{"compound": "low-density a-InGaZnO4 model with ρ = 4.75 g·cm⁻³", "system": "Ga atom (bonded to 4 O; 3.34 Å from the defect) at interstitial H (charge +1; as a hydroxyl; nearest metals Ga at 2.4 Å, In at 2.6 Å, Zn at 2.8 Å, Ga at 3.2 Å and Zn at 3.3 Å)", "method": "r2SCAN meta-GGA", "remark": "such values missed their lab check; a learned potential made the glass", "⁷¹Ga C_Q [MHz]": 16.5, "η (EFG)": 0.72}